Simulation summary

| formula | symmetry | system | functional | remark | result | measured |
|---|---|---|---|---|---|---|
| PbMnTi2O6 | #123 | - | MACE-MPA-0 (machine-learned potential) | without LO-TO splitting | highest zone-center phonon frequency 749 cm⁻¹ | - |
| cubic BaZrO3 | Pm-3m | +2.4% uniaxial strain along [001] | PBEsol | - | energy relative to the unstrained cell 6.752 meV/atom; uniaxial stress, positive in tension 6.118 GPa | - |
| tetragonal barium titanium oxide | - | -4.5% uniaxial deformation along [001] | PBE | - | mean electron effective mass 0.63 electron masses | unstrained BaTiO3 (P4mm): electron mass = 6.5 m_e |
| Ge4SSe7 | C2 | +1.5% biaxial strain in the (010) plane | r2SCAN | - | longest distance from S to its first shell of neighbours 2.251 Å; strain normal to the (010) plane -0.802 % | - |
| ordered Si0.5Ge0.25Sn0.25 | #156 | +1.5% uniaxial deformation along [11-20] | PET-OMAD-S (machine-learned potential) | - | energy relative to the unstrained cell 1.477 meV/atom; uniaxial stress, positive in tension 1.321 GPa | - |
| CoNiSi2 | Pmm2 | - | PBEsol | - | formation energy -0.6 eV per atom | - |
| RbMg2AsS | #119 | - | PBE | doubtful | static dielectric constant 10 | - |
| HfTiSe4 | I41/amd | - | PBEsol | without LO-TO splitting | highest zone-center phonon frequency 366 cm⁻¹ | - |
| ordered CdSe0.25Te0.75 | #8 | (100)-plane biaxial strain: +1.2% | PET-OMat-S (machine-learned potential) | - | energy relative to the unstrained cell 2.035 meV/atom; mean in-plane stress, positive in tension 0.789 GPa | - |
| BaSnZr2O6 | #25 | (001)-plane biaxial strain: -1% | r2SCAN | doubtful | hole mass (harmonic mean over directions) 2.232 m_e | - |
| ordered Sn0.5Si0.5S2 | #156 | - | r2SCAN+D3(BJ) | - | mean electron effective mass 0.45 electron masses | - |
| hP12-tungsten diboride | #194 | - | LDA | - | density of states within about 0.4 eV of the Fermi level 0.260 states/eV per atom | - |
| AuMn2TiO4 | #47 | - | LDA | - | calculated band gap 0.0 eV | - |
| CuZn2InSe4 | #121 | - | PET-MAD-S 1.6+D3(BJ) (machine-learned potential) | - | lowest optical phonon at the zone centre (negative if imaginary) 62.40 cm⁻¹ | - |
| Ga7AlN2Sb6 | R3m | - | r2SCAN | - | formation energy 0.0 eV per atom | - |
| TiSiC2 | R3m | on the lattice of ZrSiC2 | PBEsol | - | mean distance to the nearest neighbour 2.013 Å; mean distance from the Ti site to its 4 nearest neighbours 2.095 Å | - |
| LaAl7N8 | #123 | - | PET-OMat-S (machine-learned potential) | - | elastic constant C44 29.14 GPa | - |
| Ta5CN4 | R-3m | - | PBE | - | density of states within about 0.2 eV of the Fermi level 0.373 states/eV per atom | - |
| ordered Al0.5In0.5Sb0.625As0.375 | #156 | - | LDA | - | formation energy -0.2 eV per atom | - |
| ordered AlP0.75As0.25 | #6 | (100)-plane biaxial strain: +0.75% | PBEsol | - | energy relative to the unstrained cell 1.125 meV/atom; mean in-plane stress, positive in tension 1.190 GPa | - |
| LaLiGa3 | #119 | - | PET-MAD-S 1.6 (machine-learned potential) | - | volume 20 Å³ per atom | - |
| YTlO3 | R32 | - | MACE-MPA-0 (machine-learned potential) | - | formation energy -2.2 eV per atom | - |
| BaPbZr2O6 | #65 | - | r2SCAN | - | mean electron effective mass 0.61 electron masses | - |
| Ti4PtNi3Si4 | Pm | - | PBEsol | - | density of states within about 0.4 eV of the Fermi level 0.508 states/eV per atom | - |